Computed values

Crystal  Symmetry  Case  Method  Result
L12 Ag3In  -  -  rSCAN  average DOS within approximately ±0.2 eV of the Fermi level 0.286 states/eV per atom; average v_F 13.03 10⁵ m/s
VO2  Pnnm  on the lattice of MnO2  PBEsol  average DOS within approximately ±0.2 eV of the Fermi level 0.900 states/eV per atom; maximum atom-resolved spin moment 0.243 Bohr magnetons